DFT (r2SCAN) run on triclinic Pt2Cu13 [P-1], (100) surface plane, 10.6-Å-thick slab finished: surface energy = 1.83 J/m2
HSE06+D3 run on monoclinic WMoS2Se2 [P2/m] finished: mean spacing of the layers = 6.419 Å
r2SCAN+SOC run on cubic ScIr2In [Fm-3m] (remark: doubtful: the average over energy may be far from the value at the Fermi level itself, and can even change the other way) finished: density of states within about 0.4 eV of the Fermi level = 0.295 states/eV per atom
DFT-PBEsol run on rhombohedral Cr2HfZrN4 [R3m] finished: density of states within about 0.4 eV of the Fermi level = 0.330 states/eV per atom, spin polarisation near the Fermi level = -8.47 %, largest spin moment on one atom = 2.197 μB
rev-vdW-DF2 run on cubic Sn6SiO8 [F-43m] (remark: doubtful: it includes the strain energy of another functional's geometry) finished: formation energy = -1.75 eV/atom
hybrid DFT (HSE06) run on CsCaSbCl6 [P312], (11-20) surface, 10.5 Å film finished: surface energy = 0.16 J/m2
SCAN+rVV10 run on orthorhombic ScMnAlS4 [Imma] finished: largest spin moment on one atom = 4.385 μB
PBEsol+DMFT run on cubic VCrMnGe [F-43m] finished: computed band gap = 0.00 eV